DFT results

Within r2SCAN, Co solute diffusion in the bcc Nb lattice (remark: this method missed its lab check) is found to have a migration barrier of the Co interstitial or interstitialcy of 0.05 eV.